When Y2PdCdAl4 (Amm2) is calculated with HSEsol, the electronic density of states near the Fermi level (within about 0.2 eV) is 0.301 states/eV per atom.
We ran PET-OMat-S (machine-learned potential) on W2Co6AlCu3 (I4mm) and found that its V/N is 12.0 Å³ per atom.